Calculations on Ta3WHfC5 in Imm2 (lattice fixed to that of Ta3WVC5) with PBEsol yield a density of states within about 0.2 eV of the Fermi energy of 0.310 states/eV per atom.